DFT results

Crystal; Symmetry; Case; Functional; Remark; Result
InCu3O2; R-3m; at 15 GPa; BLYP; -; DOS near E_F (about ±0.2 eV) 0.136 states/eV per atom
alpha-magnesium sesquicarbide; -; +4.5% [001]/[010] shear strain; r²SCAN; without LO-TO splitting; highest Γ-point phonon frequency 1753 1/cm